{"formula": "In3GaSe4", "sg": "R3m", "case": "+1% biaxial strain in the (0001) plane", "xc": "HSE06+D3", "perpendicular strain ε⊥ along the (0001) normal [%]": -0.630}
{"formula": "ZnHg₂Cd₃Te₆", "sg": "P3m1, #156", "case": "biaxial ε∥ = +0.8%, (0001) plane", "xc": "HSE06", "perpendicular strain ε⊥ along the (0001) normal [%]": -0.544}